Crystal & Space group & Method & Result \\
\hline
MnP-type NiSi & Pnma & DFT-r2SCAN & root-mean-square Fermi velocity 7.38 10⁵ m/s; plasma frequency along a 5.71 eV; plasma frequency along b 5.50 eV; plasma frequency along c 5.01 eV \\
Zr3Nb2Ge3 & P63/mcm & DFT-r2SCAN & root-mean-square Fermi velocity 2.94 10⁵ m/s; plasma frequency along a 2.04 eV; plasma frequency along b 2.04 eV; plasma frequency along c 3.46 eV \\
Sc3Ge & Pm-3m & DFT-r2SCAN & root-mean-square Fermi velocity 4.02 10⁵ m/s; plasma frequency along a 3.33 eV; plasma frequency along b 3.33 eV; plasma frequency along c 3.33 eV \\
AuIn & Pm-3m & DFT-r2SCAN & root-mean-square Fermi velocity 13.76 10⁵ m/s; plasma frequency along a 9.48 eV; plasma frequency along b 9.48 eV; plasma frequency along c 9.48 eV \\
Ba4Pb3BiO12 & P2/m & DFT-r2SCAN & root-mean-square Fermi velocity 8.60 10⁵ m/s \\
K3Sr3Zn & Imm2 & DFT-r2SCAN & root-mean-square Fermi velocity 3.65 10⁵ m/s; plasma frequency along a 2.56 eV; plasma frequency along b 2.66 eV; plasma frequency along c 2.35 eV \\
Sr3Rh2 & R-3 & DFT-r2SCAN & root-mean-square Fermi velocity 2.11 10⁵ m/s; plasma frequency along a 1.47 eV; plasma frequency along b 1.47 eV; plasma frequency along c 1.60 eV \\
L12 Cu3Al & - & DFT-r2SCAN & root-mean-square Fermi velocity 11.92 10⁵ m/s; plasma frequency along a 9.27 eV; plasma frequency along b 9.27 eV; plasma frequency along c 9.27 eV \\
D8m Cr5Si3 & - & DFT-r2SCAN & root-mean-square Fermi velocity 1.25 10⁵ m/s; plasma frequency along a 1.03 eV; plasma frequency along b 1.03 eV; plasma frequency along c 1.90 eV \\
TiCu2P & I41/amd & DFT-r2SCAN & root-mean-square Fermi velocity 3.06 10⁵ m/s; plasma frequency along a 3.31 eV; plasma frequency along b 3.31 eV; plasma frequency along c 2.71 eV \\
LiSc4Ni3 & I4/mmm & DFT-r2SCAN & root-mean-square Fermi velocity 3.57 10⁵ m/s; plasma frequency along a 4.13 eV; plasma frequency along b 4.13 eV; plasma frequency along c 2.68 eV \\
Hf2S & P63/mmc & DFT-r2SCAN & root-mean-square Fermi velocity 4.22 10⁵ m/s; plasma frequency along a 2.98 eV; plasma frequency along b 2.98 eV; plasma frequency along c 3.02 eV \\
LiSrCu & C2/m & DFT-r2SCAN & root-mean-square Fermi velocity 5.47 10⁵ m/s; plasma frequency along a 3.97 eV; plasma frequency along b 4.13 eV; plasma frequency along c 3.52 eV \\
Zr4Re2N & Fd-3m & DFT-r2SCAN & root-mean-square Fermi velocity 2.27 10⁵ m/s; plasma frequency along a 2.25 eV; plasma frequency along b 2.25 eV; plasma frequency along c 2.25 eV \\
NbAl3 & Pm-3m & DFT-r2SCAN & root-mean-square Fermi velocity 6.29 10⁵ m/s; plasma frequency along a 5.74 eV; plasma frequency along b 5.74 eV; plasma frequency along c 5.74 eV \\
TiGaAl2 & I4/mmm & DFT-r2SCAN & root-mean-square Fermi velocity 5.96 10⁵ m/s; plasma frequency along a 4.82 eV; plasma frequency along b 4.82 eV; plasma frequency along c 4.20 eV \\